DFT results

## C$_{8}$H$_{24}$MnN$_{2}$Se$_{10}$Sn$_{4}$ (I$\bar{4}$)
r2SCAN+rVV10 results
electron effective mass m*: 0.62 m_0

## Hf(SO$_{4}$)$_{2}$·4H$_{2}$O (Fddd)
r2SCAN+rVV10 results
electron effective mass m*: 6.00 m_0

## Rb2NaLuBr6 (Fm-3m)
r2SCAN+rVV10 results
electron effective mass m*: 0.41 m_0

## Sr2BiGaO6 (I4/m)
r2SCAN results
electron effective mass m*: 0.35 m_0

## Cs4NaPu3O12 (Im-3m)
r2SCAN results
electron effective mass m*: 3.00 m_0

## CdCu2GeSeS3 (Cm, monoclinic)
r2SCAN results
electron effective mass m*: 0.14 m_0

## dicalcium silicate (Ca$_{2}$SiO$_{4}$) (C2)
r2SCAN results
electron effective mass m*: 0.50 m_0

## K$_{2}$AgAuH$_{6}$ (I4/mmm)
r2SCAN results
electron effective mass m*: 0.54 m_0

## Rb$_{2}$PbUS$_{4}$ (P2/m)
r2SCAN+rVV10 results
electron effective mass m*: 5.50 m_0

## K$_{2}$LaP$_{2}$S$_{7}$ (P2$_{1}$/c)
r2SCAN+rVV10 results
electron effective mass m*: 1.40 m_0

## Na2GeSe3 (P21/c)
r2SCAN+rVV10 results
electron effective mass m*: 0.46 m_0

## K$_{2}$Zn$_{2}$AsP (P$\bar{6}$m2)
r2SCAN+rVV10 results
electron effective mass m*: 0.14 m_0

## MnSbS$_{2}$Cl (C2/m)
r2SCAN results
electron effective mass m*: 0.53 m_0

## Fe$_{3}$Am(BO$_{3}$)$_{4}$ (C2)
r2SCAN+U results
electron effective mass m*: 24.00 m_0

## PbSnF$_{6}$ (R$\bar{3}$)
r2SCAN results
electron effective mass m*: 0.71 m_0

## Ba$_{2}$AlS$_{4}$ (P$\bar{1}$)
r2SCAN+rVV10 results
electron effective mass m*: 0.91 m_0

## NbVCo2Si2 (Pm)
r2SCAN results
electron effective mass m*: 0.42 m_0

## Tl$_{4}$Dy$_{3}$BiS$_{8}$ (R$\bar{3}$m)
r2SCAN+rVV10 results
electron effective mass m*: 0.40 m_0

## Rb$_{2}$Sm$_{2}$ZrSe$_{6}$ (C2/m)
r2SCAN+rVV10 results
electron effective mass m*: 0.72 m_0

## Mg$_{2}$MnTiN$_{4}$ (P2/m)
r2SCAN results
electron effective mass m*: 0.69 m_0

## RbLiAgBr$_{3}$ (P2$_{1}$/m)
r2SCAN+rVV10 results
electron effective mass m*: 0.42 m_0

## SrCa$_{2}$PbCl$_{8}$ (P2/m)
r2SCAN+rVV10 results
electron effective mass m*: 1.30 m_0

## Pb$_{2}$MgO$_{5}$ (Cmcm)
r2SCAN results
electron effective mass m*: 0.23 m_0

## NaLi$_{2}$I$_{2}$Br (Cmc2$_{1}$)
r2SCAN+rVV10 results
electron effective mass m*: 0.38 m_0

## CsKTl$_{2}$Cl$_{4}$ (P2/m)
r2SCAN+rVV10 results
electron effective mass m*: 0.53 m_0

## Ba$_{2}$GaTiS$_{5}$ (Cmc2$_{1}$)
r2SCAN+rVV10 results
electron effective mass m*: 1.20 m_0

## C12H24Si3 (Fdd2)
r2SCAN+rVV10 results
electron effective mass m*: 4.00 m_0

## Mn3PtS8 (R-3m)
r2SCAN+rVV10 results
electron effective mass m*: 1.00 m_0

## RbLiNbF$_{6}$ (P$\bar{3}$1c)
r2SCAN results
electron effective mass m*: 47.00 m_0

## CdCoTeO6 (P-31c)
r2SCAN+U results
electron effective mass m*: 6.20 m_0

## Hg$_{3}$MnTe$_{4}$ (P$\bar{4}$3m)
r2SCAN+rVV10 results
electron effective mass m*: 0.06 m_0

## vaterite CaCO3 (C2/c)
r2SCAN results
electron effective mass m*: 2.30 m_0